Ca4HfO8Pt (P2/m) by mBJ => median energy of optical transitions 9.266 eV
BiAsO4 (I41/amd), on the lattice of BiTaO4 by HSE06+BSE => median energy of optical transitions 5.876 eV
As2BaHfO8 (P-3m1), on the lattice of BaHfP2O8 by SCAN (remark: doubtful: a control may not isolate what it is meant to, or may not be quite as described) => median energy of optical transitions 10.70 eV
HNaSe (P4/nmm) by M06-HF => median energy of optical transitions 12.33 eV
HfLaO6Sb (P312), +1% biaxial strain in the (11-20) plane by MS1 => median energy of optical transitions 9.056 eV, strain-induced change in total energy 1.513 meV/atom, mean in-plane stress (negative in compression) 1.897 GPa
LaSeO (Cmce) by DFT-r2SCAN => median energy of optical transitions 5.799 eV
CdMgTe2 (Amm2), +1% uniaxial strain along [010] by DFT-r2SCAN => median energy of optical transitions 5.069 eV, strain-induced change in total energy 0.206 meV/atom, axial stress under uniaxial loading (tensile positive) 0.234 GPa
C2CuN3 (Cmcm), +1.2% shear strain between [001] and [100] by rev-vdW-DF2 => median energy of optical transitions 5.020 eV, strain-induced change in total energy 0.001 meV/atom, shear component of the stress tensor 0.003 GPa
Sr2HfTiO6 (P4/mmm), at 2.5 GPa by DFT-r2SCAN => median energy of optical transitions 7.944 eV
CMgZn (P4222) by HSE06+BSE => median energy of optical transitions 4.420 eV
KO2I (C2/c) by MGGAC => median energy of optical transitions 8.189 eV
As4B2GaIn (Cm), at 5 GPa by DFT-r2SCAN => median energy of optical transitions 4.476 eV
Cl2OSe (P21/m), at 2 GPa by HLE17 => median energy of optical transitions 5.325 eV
AgBaPSr (F-43m) by DFT-HSE06 => median energy of optical transitions 1.540 eV
O8Se3Te (Pm) by HSE06+BSE => median energy of optical transitions 6.374 eV
Ba3Se4Zn (R-3c) by DFT-PBEsol => median energy of optical transitions 5.204 eV
AlBi2IS4 (C2/m) by TM => median energy of optical transitions 4.013 eV
AgF6Rb2Y (Fm-3m) by DFT-r2SCAN => median energy of optical transitions 14.18 eV
chalcopyrite AgGaSe2 by DFT-r2SCAN => median energy of optical transitions 4.839 eV
BaPRb (F-43m) by DFT-r2SCAN => median energy of optical transitions 3.712 eV
AsKNaRb (P63mc), on the lattice of RbKNaSb by DFT-r2SCAN => median energy of optical transitions 2.310 eV
Au4S6SeTe (P1), on the lattice of Ag4TeSeS6 by DFT-PBEsol => median energy of optical transitions 2.472 eV
O8S2Zr (C2/m), on the lattice of PtS2O8 by rev-vdW-DF2 => median energy of optical transitions 10.12 eV
CO14 (R-3m) by HSE06+D3 => median energy of optical transitions 13.06 eV
CsKTeF6 (P312), +1.2% shear strain between [0001] and [11-20] by DFT-PBEsol => median energy of optical transitions 8.436 eV, strain-induced change in total energy 0.082 meV/atom, shear component of the stress tensor 0.092 GPa
F6MgTi (P-31c) by DFT-PBEsol => median energy of optical transitions 9.285 eV
Na2HF (P4/mmm) by HSE06+BSE => median energy of optical transitions 5.186 eV
BeCu2GeS4 (I-4) by MGGAC => median energy of optical transitions 6.369 eV
Tl4CdHgS4 (P2/m), on the lattice of Tl4CdHgSe4 by DFT-r2SCAN => median energy of optical transitions 4.148 eV
PbS (Amm2) by EV93 => median energy of optical transitions 3.436 eV
Ca3Ga2O6 (I4/mmm), -2% uniaxial strain along [100] by DFT-r2SCAN => median energy of optical transitions 9.116 eV, strain-induced change in total energy 0.621 meV/atom, axial stress under uniaxial loading (tensile positive) -0.760 GPa
AlGa2N2P (Imm2), +1% biaxial strain in the (010) plane by mBJ => median energy of optical transitions 6.882 eV